Computed values

GGA-PBEsol predicts that TcNi3 (space group Pm-3m) has a Θ_D (elastic) of 444.9 K. DFT-LDA gives the (11-20) surface of hexagonal YSc (space group P-6m2) (5.2 Å thick film) a workfunction of 3.15 eV. GGA-PBE predicts that the (11-20) surface of hexagonal Ag2GaSn (space group P-6m2) (8.1 Å thick film) has a surface energy per unit area of 0.36 J m-2. r²SCAN gives the (010) surface of monoclinic Al2GeSiO7 (space group Cm) (7.8 Å thick film) an electron affinity of 4.05 eV. GGA-PBE predicts that the (11-20) surface of trigonal BeMgO2 (space group P3m1) (6.1 Å thick film) has a theoretical minimum direct energy gap of 3.490 eV. GFN1-xTB (tight binding) predicts that hexagonal Si2CGe (space group P6_3mc) has a N(E) within ~0.4 eV of E_F of 0.127 states/eV per atom. SCAN gives monoclinic ordered Hf0.5Zr0.5O2 (space group Pc) a theoretical electronic band gap of 4.46 eV. GGA-PBE predicts that tetragonal NbNiAl2 (space group I-4m2) has a ΔH_f of -0.28 eV per atom. r²SCAN predicts that a neutral vacancy on the arsenic sublattice (site 7 of 7) in triclinic In2Ga5As7 (space group P1) (28-site supercell) (remark: doubtful: the moment doesn't fit the electron count, so bands are partly filled on this k-mesh) has a total magnetization of the cell of 0.830 μB and a highest spin moment of any atom of 0.077 μB. GGA-PBEsol predicts that a neutral vacancy on the sulfur sublattice in monoclinic PdSeS (space group P2_1/c) (24-site supercell, all Δμ = 0 relative to the elemental phases) has a formation enthalpy of 2.23 eV. GGA-PBEsol gives Si7C (space group P-43m) a polycrystalline longitudinal elastic wave velocity v_l of 8.992 km/s, a v_t (polycrystal) of 5.268 km/s and a Θ_D (elastic) of 673.1 K. DFT-LDA gives a neutral vacancy on the magnesium sublattice in rhombohedral ordered Mg0.5Zn0.5O (space group R-3m) (-1.6% equibiaxial strain in (0001) ∥ cubic {111}, supercell size: 28 atoms) (remark: doubtful) a total magnetization of the cell of 0.266 μB and a highest spin moment of any atom of 0.021 μB.